## Li2BeSnTe4 (space group I-4), (114) surface
r2SCAN+rVV10 results
E_surf: 0.50 J m-2

## gadolinium sesquioxide (Gd2O3) (space group R-3c, rhombohedral), temperature: 300
Boltzmann equation in PET-OMat, on a structure that the potential relaxed and DFT didn't results
off-diagonal share of the lattice thermal conductivity at room temperature in an MLIP-based BTE calculation: 3.93 %
fraction of the scattering of heat-carrying phonons arising from four-phonon (4ph) processes at room temperature in a Boltzmann transport calculation with a machine learning interatomic potential (MLIP): 3.9 %
thermal-conductivity-weighted median phonon mean free path at room temperature from the BTE with a machine-learning interatomic potential: 69.8 nm
phonon thermal conductivity along a at room temperature from the BTE with MLIP force constants: 8.66 W/(m·K)
κ_ph,b (300 K, MLIP + BTE): 8.66 W/(m·K)
lattice thermal conductivity along the c axis at room temperature (BTE, MLIP): 7.86 W/(m·K)
experiment: Gd2O3 (Ia-3): thermal conductivity = 0.1 W/(cm K)

## In4AsSe (space group P-3m1, trigonal)
DFT-r2SCAN results
density ρ: 6.44 g/cc
energy relative to competing phases: 60 meV/atom
cohesion energy: 2.80 eV per atom
Fermi-level density of states: 0.26 per eV per atom

## CaZr3N4 (space group Pm-3m, cubic)
DFT-r2SCAN results
magnetic moment: 0.00 μ_B/atom

## Zn2SbAs (space group P212121), (111) surface
r2SCAN+rVV10 results
E_surf: 0.60 J m-2

## MgAl2Se4 (space group R-3m, rhombohedral), bands: hse06, direction: fastest, kelvin: 300, field: 100, length: 50
ensemble Monte Carlo (on r2SCAN's valleys corrected by HSE06) results
longitudinal electron mobility (∥ E, Monte Carlo): 560 cm²/Vs

## SrCu2O4 (space group Ibam, orthorhombic), temperature: 300
Boltzmann equation in r2SCAN+U results
κ_l,avg (300 K, phonon BTE, r2SCAN+U): 10.53 W/(m·K)
minimum over directions of the lattice thermal conductivity κ_l at room temperature from Boltzmann transport using r2SCAN with a Hubbard U correction: 4.28 W/(m·K)
ratio of maximum to minimum directional lattice thermal conductivity at room temperature from the Boltzmann transport equation with r2SCAN+U: 5.21
mode-averaged phonon linewidth normalized by frequency at room temperature in r2SCAN with a Hubbard U correction: 1.5 %
relative coherence contribution to the lattice thermal conductivity at room temperature (r2SCAN+U): 4 %

## AgBi4Te2 (space group P3m1, trigonal)
r2SCAN+rVV10 results
average volume per atom: 32.5 Å3/atom

## (11-23) Cu2GaO4 surface (space group R-3m, rhombohedral)
DFT-r2SCAN results
remark: perhaps lowered by a distortion
E_surf: 0.75 J m-2

## Si2O3(CN2) (space group R32, rhombohedral), (01-15) surface
r2SCAN+rVV10 results
E_surf: 1.34 J m-2

## LiLaMg2 (space group P4/nmm, tetragonal)
anisotropic Eliashberg theory in r2SCAN results
superconducting transition temperature from anisotropic Eliashberg theory with the r2SCAN functional: 0.0 K

## Sr2AlIrO6 (space group Fm-3m, cubic)
DFT-r2SCAN results
magnetic moment: 0.00 μ_B/atom

## TiAlB4 (space group P6/mmm, hexagonal)
DFT-r2SCAN results
average volume per atom: 8.5 Å3/atom

## CuBeSe2 (space group I-42d, tetragonal)
DFT-r2SCAN results
bulk modulus: 76 GPa

## ThScRu4 (space group F-43m, cubic)
r2SCAN, from the Fermi surface results
directionally averaged Drude plasma energy: 3.00 eV

## MnFeB6 (space group P-6m2, hexagonal)
DFT-r2SCAN results
elastic shear modulus: 203 GPa
E-modulus: 466 GPa

## Cs2RbCa2VMo2O12 (space group C2/c)
DFT-r2SCAN results
average volume per atom: 18.3 Å3/atom

## CuNiTe2 (space group P-3m1)
DFT-r2SCAN results
average volume per atom: 19.4 Å3/atom

## Ca2BeSb2 (space group Ibam, orthorhombic), temperature: 300, grain: 50
Boltzmann equation in PET-MAD, on a structure that the potential relaxed and DFT didn't results
average lattice thermal conductivity at room temperature for a grain size of 50 nm (BTE, machine-learning potential): 2.00 W/(m·K)

## Li4ZnGa2 (space group Cmcm, orthorhombic)
DFT-r2SCAN results
average volume per atom: 14.7 Å3/atom

## Lu3HfN4 (space group Pm-3m)
DFT-r2SCAN results
bulk modulus: 213 GPa

## (0001) covellite copper(II) sulphide surface (space group P6_3/mmc, hexagonal)
DFT-r2SCAN results
E_surf: 0.46 J m-2

## SrGaSnH (space group P3m1), temperature: 300
Boltzmann equation in PET-MAD, on a structure that the potential relaxed and DFT didn't results
off-diagonal share of the lattice thermal conductivity at room temperature in an MLIP-based BTE calculation: 1.78 %
fraction of the scattering of heat-carrying phonons arising from four-phonon (4ph) processes at room temperature in a Boltzmann transport calculation with a machine learning interatomic potential (MLIP): 16.4 %
thermal-conductivity-weighted median phonon mean free path at room temperature from the BTE with a machine-learning interatomic potential: 20.6 nm
phonon thermal conductivity along a at room temperature from the BTE with MLIP force constants: 6.29 W/(m·K)
κ_ph,b (300 K, MLIP + BTE): 6.29 W/(m·K)
lattice thermal conductivity along the c axis at room temperature (BTE, MLIP): 3.98 W/(m·K)

## Fe2CoRh (space group Fm-3m)
DFT-r2SCAN results
heat of formation: -0.19 eV per atom